Computed values

1. Ta3NbGa2C2 (No. 156): r2SCAN (remark: metallic, and in good metals electrons carry most of the heat) K/G 1.71, longitudinal wave velocity 5.59 km s⁻¹, vt 3.20 km s⁻¹, average sound velocity 3.56 km s⁻¹, Debye temperature TD 437 K, minimum lattice thermal conductivity 1.1 W m-1 K-1
2. Sc3RhGa3Ge2 (P-62m): r2SCAN (remark: metallic, and in good metals electrons carry most of the heat) K/G 1.53, longitudinal wave velocity 5.72 km s⁻¹, vt 3.38 km s⁻¹, average sound velocity 3.74 km s⁻¹, Debye temperature TD 432 K, minimum lattice thermal conductivity 1.0 W m-1 K-1
3. Ba4S3 (R-3m): r²SCAN+rVV10 (remark: metallic, and in good metals electrons carry most of the heat) K/G 2.85, longitudinal wave velocity 3.31 km s⁻¹, vt 1.62 km s⁻¹, average sound velocity 1.82 km s⁻¹, Debye temperature TD 161 K, minimum lattice thermal conductivity 0.32 W m-1 K-1
4. Eu5SiO4Cl6 (No. 15): r2SCAN K/G 2.08, longitudinal wave velocity 3.70 km s⁻¹, vt 2.00 km s⁻¹, average sound velocity 2.24 km s⁻¹, Debye temperature TD 241 K, minimum lattice thermal conductivity 0.56 W m-1 K-1